DFT results

thermal ALD of Mo on Mo(110) using MoOF4 and CH3CH(CH3)OH, doses: 10 Pa for 2 s then 100 Pa for 10 s, with 5 s purges / a mean-field microkinetic model on RPBE//rev-vdW-DF2 (worse than guessing on published processes) (remark: this model missed its lab check; saturation is unsure, as dense layers rebuild the surface; no growth of Mo; that may be false, as this functional puts deposition too far uphill) / net Mo growth per cycle (100 °C): 0.00 atoms/nm² / net Mo growth per cycle (200 °C): 0.00 atoms/nm² / net Mo growth per cycle (300 °C): 0.00 atoms/nm²